Simulation summary

Within ωB97M-V//PBE0-D3(BJ), the gas-phase reaction Cu(acac)(thf) → Cu(acac) + THF (acac: acetylacetonato, thf: tetrahydrofuran) (remark: this method missed its lab check) is found to have a bond dissociation enthalpy at 298 K of 81.3 kJ/mol, a Gibbs energy of reaction at 298 K and 1 bar of 36 kJ/mol, a Gibbs energy of reaction at 500 K and 1 bar of 2 kJ/mol and a Gibbs energy of reaction at 700 K and 1 bar of -31 kJ/mol.
a wurtzite-phase AlN(0001) capacitor with SrO-terminated SrVO$_3$(001) top and bottom electrodes shorted together (8 cation planes thick, cubic perovskite SrVO3 strained to fit the film, single domain) was studied in r2SCAN+rVV10 (remark: not checked against measurements; an electrode reconstructed; an interface reacted; sensitive to spin; a band edge is near the Fermi level in r2SCAN+rVV10, so carriers may spill into the film), where its out-of-plane electric field in the film (negative if it opposes the polarization) equals -25.9 MV/cm.
Within r2SCAN with semicore states, an In atom (bonded to 5 O at 2.03 to 2.21 Å) in amorphous 4:2:3 indium-gallium-zinc oxide (defect-free, quenched sample 5) (remark: such values missed their lab check, which had only other elements; a learned potential made the glass) is found to have a quadrupole coupling C_Q of ¹¹⁵In of -223 MHz.
Al-terminated θ-CuAl$_2$(001) with adsorbed cyclo[CCH$_2$CHCHCHCHCH$_2$CH] was studied in rev-vdW-DF2 (remark: this method missed its lab check), where its formation energy (against CH4(g) and H2(g)) equals 8.29 eV.
Within B2GP-PLYP-D3(BJ)//ωB97X-D3(BJ), the Hf(O)H + H⁻ channel of DEA to gaseous Hf(O)H$_2$ (remark: not checked against measurements) is found to have a thermochemical threshold energy at 0 K of 2.41 eV.
HN(CH$_3$)$_2$/C54-TiSi$_2$(111) (Si-terminated) was studied in rev-vdW-DF2 (remark: this method missed its lab check on binding energies), where its harmonic free energy of adsorption at 10 Pa (200 °C) equals 0.30 eV, its harmonic free energy of adsorption at 10 Pa (300 °C) equals 0.55 eV and its harmonic free energy of adsorption at 10 Pa (400 °C) equals 0.79 eV.
the gas-phase dissociation OPh⁺ → Ph + O⁺ (parent molecule: phenoxyl radical) was studied in ωB97M-V//ωB97X-D3(BJ) (remark: not checked against measurements; unsure, as CCSD(T) disagrees), where its dissociation energy at 0 K equals 10.73 eV.
The $\mathrm{H_{i}}$ defect in wurtzite gallium(III) nitride (in its lowest form at each charge) was studied in HSE06 (remark: not checked against measurements), where its relaxation volume (charge -1, Fermi level at the valence band top) equals 3.9 Å³, its relaxation volume (charge -1, Fermi level at the conduction band bottom) equals -2.2 Å³, its slope of the formation energy with tensile biaxial strain in the (001) plane (charge -1, Fermi level at the valence band top) equals -15 meV/% and its slope of the formation energy with tensile strain under uniaxial stress along [100] (charge -1, Fermi level at the valence band top) equals -5 meV/%.
CH$_3$ adlayer on Si-terminated CoSi$_2$(111) (1.12 nm² cell) was studied in r2SCAN+rVV10//rev-vdW-DF2 (remark: not checked against measurements; the surface itself rearranges; lies above a mixture of thinner and denser layers in rev-vdW-DF2; the thin slab's top layer has slid), where its mean adsorption energy per adsorbate (negative if bound) (5.4 per nm²) equals -2.46 eV.
a substrate-free ZrO$_2$ film 8 cation layers thick, cut parallel to the (110) plane of the monoclinic P21/c crystal (in-plane lattice relaxed, with areas as cut, bare) was studied in r2SCAN+rVV10 (remark: not checked against measurements), where its spacing between cation layers 1 and 2 (counted from the surface, mean of both faces) equals 1.248 Å, its spacing between cation layers 2 and 3 (counted from the surface, mean of both faces) equals 2.282 Å, its spacing between cation layers 3 and 4 (counted from the surface, mean of both faces) equals 1.437 Å and its spacing between cation layers 4 and 5 (counted from the surface, mean of both faces) equals 2.186 Å.
Within ωB97M-V/SMD//B3LYP-D4, the splitting of the silicon–oxygen bond in Si(OH)$_3$-OH by the joint action of H$_3$PO$_4$ and the H$_3$O⁺ cation in water (3 further explicit waters, etchant at 1 mol/L, its parts already together, associative path) (remark: this method missed its lab check; in ωB97M-V/SMD it lies below a neighboring minimum, so is no barrier from that side) is found to have a Gibbs energy of the first transition state relative to the separated reactants (Si-O forms, 25 °C) of 40.8 kJ/mol.
Within HSE06 (relaxed in HSE06), H_i in a-In-Ga-Zn-O (In:Ga:Zn = 1:3:6) (mean over sites) (remark: a learned potential made the glass; not checked against measurements; leaves out levels buried in the valence band, so may be too shallow; some of its traps are shallow in r2SCAN, and may ionise in a larger cell) is found to have a filled Kohn-Sham defect level relative to the conduction band minimum (charge -1, as a hydroxyl beside two trapped electrons) of -1.14 eV.
the fcc Cu Σ11 (332)[1$\bar{1}$0] symmetric tilt GB with S at the boundary (interstitial, 3.34 solute atoms per nm²) was studied in PBEsol + Landauer transport (remark: the same calculation in r2SCAN missed its lab check on pure metals' clean boundaries; may not be converged), where its specific resistance added to the clean boundary's equals 0.263 fΩ m², its specific resistance equals 0.445 fΩ m², its mean electron reflection probability equals 33.3 % and its Landauer conductance per area equals 0.7487 ×10¹⁵ S/m².
a short-circuited Mo(110)/wurtzite AlN(0001)/Mo(110) capacitor (8 cation planes thick, bcc Mo strained to fit the film, abrupt single-domain model) was studied in LDA on r2SCAN+rVV10 geometries (remark: the same calculation in r2SCAN+rVV10 missed its lab check; includes any change in the interface's bonding), where its change in the electron barrier on polarization switching (pointing away from the electrode minus toward it) equals -0.58 eV.
Within r2SCAN ΔSCF, an O atom (bonded to 1 Al at 1.75 Å and 3 Ru at 2.07 to 2.23 Å; 1.5 Å outside the electrode's outer plane) in a stack of amorphous Al$_2$O$_3$ sandwiched between two Ru(0001) electrodes (remark: atoms' shifts narrowly missed their lab check; one small model of the interface; the stack has a lower, rebuilt form; the shift's zero is unsure by a few tenths of an eV) is found to have a core-level O 1s binding-energy shift (relative to the mean line 3 to 5.5 Å from the metal in the amorphous Al2O3) of -0.89 eV.
the elementary step HCl* → Cl* + H* on N/Mo(110) (N precoverage 8.0 nm⁻²) (1.12 nm² cell) was studied in harmonic transition-state theory on RPBE//rev-vdW-DF2 (remark: an adsorbed state may be short-lived), where its log10 of the forward rate constant in s⁻¹ (200 °C) equals 3.8, its log10 of the forward rate constant in s⁻¹ (300 °C) equals 5.2 and its log10 of the forward rate constant in s⁻¹ (400 °C) equals 6.3.